* Sr4Rh3O10 [I4/mmm]: DFT-r2SCAN magnetization M 0.2 μB/atom
* CsBaCuF6 [C2/m]: DFT-r2SCAN magnetization M 0.0 μB/atom
* Sc6NiP2 [P-62m]: DFT-r2SCAN magnetization M 0.5 μB/atom
* Sc5Ga2Sb [I4/mcm]: DFT-r2SCAN magnetization M 0.3 μB/atom
* La2Mn3Sn5 [Ibam]: DFT-r2SCAN magnetization M 0.0 μB/atom
* HfCo6Zn6 [Immm]: DFT-r2SCAN magnetization M 0.7 μB/atom
* Ti5Pt4Zn [P4/mmm]: DFT-r2SCAN magnetization M 0.0 μB/atom
* Cr3CP [Cmcm]: DFT-r2SCAN magnetization M 0.0 μB/atom
* Ti3Bi [P2_1/m]: DFT-r2SCAN magnetization M 0.0 μB/atom
* Sc4ZnGa [C2/m]: DFT-r2SCAN magnetization M 0.0 μB/atom
* MgFe2Mo2O8Cl2 [C2/m]: r2SCAN+U magnetization M 0.0 μB/atom
* Ce2AgBr8 [C2/m]: r2SCAN+rVV10 magnetization M 0.1 μB/atom
* BiCu2Br6 [P-1]: r2SCAN+U+rVV10 magnetization M 0.0 μB/atom
* EuAl [Pmmn]: DFT-r2SCAN magnetization M 3.7 μB/atom
* Zr5CoSb3 [P6_3/mcm]: DFT-r2SCAN magnetization M 0.0 μB/atom
* Co7Ga [Fm-3m]: DFT-r2SCAN magnetization M 1.5 μB/atom
* C6H18CoHgN4Sb2Se5 [P-1]: r2SCAN+rVV10 magnetization M 0.0 μB/atom
* Ti2TaCo3 [P4/mmm]: DFT-r2SCAN magnetization M 0.6 μB/atom
* YAg2F6 [C2/m]: DFT-r2SCAN magnetization M 0.1 μB/atom
* CsAgMn2Cl6 [C2/c]: r2SCAN+U+rVV10 magnetization M 0.0 μB/atom
* Zr4FeZn [P4/mcc]: DFT-r2SCAN magnetization M 0.0 μB/atom
* Ce3AlTiS7 [P6_3]: DFT-r2SCAN magnetization M 0.4 μB/atom
* Y3Fe7Si2 [R-3m]: DFT-r2SCAN magnetization M 0.0 μB/atom
* KTl4Np3O12 [Im-3m]: DFT-r2SCAN magnetization M 0.0 μB/atom
* Na2Ce2Br7 [Imm2]: r2SCAN+U magnetization M 0.3 μB/atom
* FeCoGe4 [I4/mcm]: DFT-r2SCAN magnetization M 0.0 μB/atom
* Ca2Ni3Pt [R-3m]: DFT-r2SCAN magnetization M 0.1 μB/atom
* NiSc6Se5 [C2/m]: DFT-r2SCAN magnetization M 0.0 μB/atom
* YFeGe3 [Cmmm]: DFT-r2SCAN magnetization M 0.0 μB/atom
* CrPd2Pt [P4/mmm]: DFT-r2SCAN magnetization M 0.0 μB/atom
* NiTe5 [Cmmm]: r2SCAN+rVV10 magnetization M 0.0 μB/atom
* Rb2ZnF5 [P4/mmm]: DFT-r2SCAN magnetization M 0.0 μB/atom